Computed values

With r2SCAN meta-GGA, we obtain for Y2Zn3Bi4 [P63/mmc] a volume of 29 Å³ per atom.